Ra$_{2}$PdPt [P$\bar{3}$m1] / r²SCAN / volume 33 Å³/atom